Ru4FeIr4 (I4/mmm) by PBEsol -> transverse acoustic velocity vT in polycrystalline form 3.596 km s⁻¹, θD^el 499.4 K
Sn2GeS2Se4 (C2/m), Bi substituting for Sn, 1 in 6 by r²SCAN+D3(BJ)-ATM -> calculated highest occupied to lowest unoccupied eigenvalue gap 0.000 eV
Fr3Bi (Fm-3m), Ge substitutional on Bi, substituted fraction x = 1/8 by PBEsol -> density of states within about 0.4 eV of the Fermi energy 0.487 states/eV per atom
Ta3Nb2Au (P4/mmm), neutral vacancy on the Au sublattice, supercell of 24 atoms by HSE06 -> density of states within about 0.4 eV of the Fermi energy 0.791 states/eV per atom
A15 niobium-germanium (Pm-3n), Y substitutional on Nb, substituted fraction x = 1/24 by PET-OMAD-S (machine-learned potential) -> substitutional energy 1.0 eV
Pd3Au2In2Sn (R3m), (11-20) face, d_slab = 4.4 Å by GAM (remark: doubtful: it includes the strain energy of another functional's geometry) -> surface energy 0.5 J/m2
ScIr2Ga4 (R-3m), Sn substitutional on Ga (10-fold site), substituted fraction x = 1/16 by r2SCAN -> a 4.345 Å, unit cell dimension c 20.95 Å, mean dopant-site bond length (CN = 10) 2.854 Å, atomic volume change ΔΩ/Ω0 1.760 %
Sr2IrO3 (Immm), (100) face, d_slab = 5.5 Å by PBEsol -> surface energy 1.4 J/m2
BeCdSn4Zn2Te8 (P-1) by PET-OMAD-S (machine-learned potential) -> V/N 26 Å³ per atom
dinickel silicide (Ni2Si) (Fm-3m), (111) face, d_slab = 9.1 Å by r2SCAN -> average nearest-neighbour interatomic distance 2.250 Å, slab thickness between the outermost nuclei 7.172 Å, smallest interatomic separation 2.210 Å
SrCa3Pd4Ag4 (Pmm2) by PET-OMat-S (machine-learned potential) -> transverse acoustic velocity vT in polycrystalline form 1.988 km s⁻¹, θD^el 239.8 K
RuPdGeSi (Pmn21), Zn substituting for Si, 1 in 8 by TPSS (remark: doubtful: it includes the strain energy of another functional's geometry) -> substitutional energy 1.4 eV
Al6C3N2 (R-3m), F substitutional on C (6-fold site), substituted fraction x = 1/12 by r2SCAN (remark: doubtful: a label or description may not fit the structure that was computed) -> mean dopant-site bond length (CN = 6) 2.243 Å
ZrInSn2 (P4/mmm) by MACE-MPA-0 (machine-learned potential) (remark: without LO-TO splitting) -> ω_max(Γ) 173 cm-1
ordered Zr0.8Ti0.2C (I4/mmm), (110) face, d_slab = 6.9 Å by HSE06 -> work function φ 3.8 eV
ScCr2AlO6 (R3) by HSE06 -> calculated widest band gap in the vicinity of the Fermi level 4.403 eV, calculated highest occupied to lowest unoccupied eigenvalue gap 4.403 eV, largest single-site spin moment (m_max) 2.887 μB
Ba2Sr3Ga5Sn (P-6m2), Sb substitutional on Sn, substituted fraction x = 1/4 by PBEsol (remark: doubtful) -> substitutional energy -0.7 eV
Co5IrPd6 (Cm), two widely spaced dopants by BEEF-vdW -> density of states within about 0.4 eV of the Fermi energy 1.127 states/eV per atom, spin polarisation near the Fermi level -50.18 %, total spin moment per cell 23.89 μB, largest single-site spin moment (m_max) 2.007 μB
BaSr3Se3Te (Immm) by HSE06 -> calculated energy band gap 2.7 eV
PdNiGe (P4/nmm) by TM -> density of states within about 0.4 eV of the Fermi energy 0.224 states/eV per atom
LiNbRhIn (F-43m) by HSE06 (remark: doubtful) -> mh* (harmonic average over directions) 0.318 m_0
Ni2CuSn4 (R-3m) by PBEsol -> bulk modulus K 102 GPa
Pd4AgSn (C2/m), (100) face, d_slab = 16.8 Å by r2SCAN -> surface energy 1.5 J/m2
AlIn2B3P3Sb3 (P31m) by PET-OMAD-S (machine-learned potential) -> V/N 21 Å³ per atom
Cs2OsO2F4 (I4/mmm) by HSE06 -> calculated highest occupied to lowest unoccupied eigenvalue gap 3.177 eV
Ba2Se3 (P-1), (010) face, d_slab = 14.7 Å by optB88-vdW (remark: doubtful: it includes the strain energy of another functional's geometry) -> surface energy 0.6 J/m2
Sc2Hf3N4 (P-3m1), (10-11) face, d_slab = 10.8 Å by r2SCAN -> average nearest-neighbour interatomic distance 2.163 Å, slab thickness between the outermost nuclei 10.28 Å, smallest interatomic separation 1.994 Å
rhombohedral ScCuO2, Cd substitutional on Sc, substituted fraction x = 1/13 by r2SCAN -> a 3.225 Å, unit cell dimension c 17.10 Å, mean dopant-site bond length (CN = 6) 2.295 Å, atomic volume change ΔΩ/Ω0 0.955 %
NbFe2Te3 (P21/m), two-dimensional structure, 1L by LDA -> density of states within about 0.2 eV of the Fermi energy 0.480 states/eV per atom, spin polarisation near the Fermi level -22.75 %, largest single-site spin moment (m_max) 2.399 μB
Ti3W5 (C2/m), neutral Ti on the W site (next to 2 Ti and 6 W), supercell of 24 atoms by HISS -> density of states within about 0.4 eV of the Fermi energy 0.688 states/eV per atom
Cd7S6Se (R3m), As substitutional on S (site 2 of 6), substituted fraction x = 1/18 by PBEsol (remark: doubtful: it relaxed to a cell whose proportions differ from the given one's by over 8%) -> substitutional energy 2.4 eV
HgGa2Po4 (I-42m), Zn substitutional on Ga, substituted fraction x = 1/10 by r2SCAN -> substitutional energy 0.3 eV